Calculated properties

HSE06 with spin–orbit coupling gives hole carriers in ordered InSe₀.₅S₀.₅ [R3m, no. 160] a Seebeck coefficient (1e+18 cm⁻³ doping, 600 K) of 342 μV/K, a Seebeck coefficient (1e+19 cm⁻³ doping, 600 K) of 372 μV/K, a Seebeck coefficient (1e+20 cm⁻³ doping, 600 K) of 186 μV/K and a Seebeck coefficient (1e+21 cm⁻³ doping, 600 K) of 56 μV/K.
r2SCAN with spin–orbit coupling gives electrons in the conduction band of K₂Si₄O₉ wadeite a Seebeck coefficient (1e+18 cm⁻³ doping, 600 K) of -484 μV/K, a Seebeck coefficient (1e+19 cm⁻³ doping, 600 K) of -289 μV/K and a Seebeck coefficient (1e+20 cm⁻³ doping, 600 K) of -117 μV/K.
r2SCAN with spin–orbit coupling gives hole carriers in ordered Hg₀.₅Zn₀.₅S [I4̄2d, no. 122] (remark: The undoped crystal's own electrons and holes change the coefficient by 10 μV/K or more up to 10¹⁸ per cm³ at 900 K, and the second set's often at heavier doping and lower temperature too. Those values hang on the gap, and on giving electrons and holes the same relaxation time. r2SCAN usually makes a gap too narrow. HSE06 gives these bands a gap of 1.62 eV) a Seebeck coefficient (1e+18 cm⁻³ doping, 600 K) of 667 μV/K, a Seebeck coefficient (1e+19 cm⁻³ doping, 600 K) of 470 μV/K, a Seebeck coefficient (1e+20 cm⁻³ doping, 600 K) of 278 μV/K and a Seebeck coefficient (1e+21 cm⁻³ doping, 600 K) of 114 μV/K.
r2SCAN with spin–orbit coupling gives holes in In3GeO6 [Cmc21] (remark: The undoped crystal's own electrons and holes change the coefficient by 10 μV/K or more up to 10²¹ per cm³ at 300 K, up to 10²¹ at 600 K and up to 10²¹ at 900 K, and the second set's often at heavier doping and lower temperature too. Those values, of which some even have their sign reversed, hang on the overlap, and on giving electrons and holes the same relaxation time. r2SCAN can close a real gap. HSE06 gives these bands no gap) a Seebeck coefficient (1e+18 cm⁻³ doping, 600 K) of -1 μV/K, a Seebeck coefficient (1e+19 cm⁻³ doping, 600 K) of -1 μV/K, a Seebeck coefficient (1e+20 cm⁻³ doping, 600 K) of -2 μV/K and a Seebeck coefficient (1e+21 cm⁻³ doping, 600 K) of -5 μV/K.
r2SCAN with spin–orbit coupling predicts that electrons in the conduction band of CsBrF₆ [R3̄, no. 148] (remark: The electrons are so heavy that they may hop rather than move in bands, which the calculation assumes) has a Seebeck coefficient (1e+18 cm⁻³ doping, 600 K) of -808 μV/K, a Seebeck coefficient (1e+19 cm⁻³ doping, 600 K) of -610 μV/K, a Seebeck coefficient (1e+20 cm⁻³ doping, 600 K) of -411 μV/K and a Seebeck coefficient (1e+21 cm⁻³ doping, 600 K) of -208 μV/K.
HSE06 with spin–orbit coupling gives electrons in the conduction band of ordered ZnTe₀.₈Se₀.₂ [P3m1, no. 156] a Seebeck coefficient (1e+18 cm⁻³ doping, 600 K) of -366 μV/K, a Seebeck coefficient (1e+19 cm⁻³ doping, 600 K) of -174 μV/K and a Seebeck coefficient (1e+20 cm⁻³ doping, 600 K) of -37 μV/K.
r2SCAN with spin–orbit coupling predicts that electrons in the conduction band of LaTiO₂N [I2₁2₁2₁, no. 24] has a Seebeck coefficient (1e+18 cm⁻³ doping, 600 K) of -716 μV/K, a Seebeck coefficient (1e+19 cm⁻³ doping, 600 K) of -518 μV/K, a Seebeck coefficient (1e+20 cm⁻³ doping, 600 K) of -324 μV/K and a Seebeck coefficient (1e+21 cm⁻³ doping, 600 K) of -149 μV/K.
r2SCAN with spin–orbit coupling predicts that hole carriers in BaNb₂O₆ [Pmma, no. 51] has a Seebeck coefficient (1e+18 cm⁻³ doping, 600 K) of 795 μV/K, a Seebeck coefficient (1e+19 cm⁻³ doping, 600 K) of 596 μV/K, a Seebeck coefficient (1e+20 cm⁻³ doping, 600 K) of 398 μV/K and a Seebeck coefficient (1e+21 cm⁻³ doping, 600 K) of 202 μV/K.